## C₉₆H₅₄ model of a-C:H at 36 at% H, reaction C=C + H2O → C(OH)-CH of one molecule with one C=C bond, at one 1.34 Å bond picked as typical, with the attacked C bonded to 1 H and 2 C, and the double bond's other C to 3 C at angles of 117° and 126° to the bond, in the product
r²SCAN+rVV10 results
remark: the glass is a bond-switching model
Bader charge on C at the site of attack: 0.58 e
Bader charge of the double bond's other C: 0.04 e
Bader charge on the O atom of the molecule: -1.20 e
transferred-H Bader charge: -0.01 e